Calculated properties

r2SCAN+rVV10 predicts that TlSn2Te3 (P-3m1) has a ΔE_f of -0.30 eV/atom.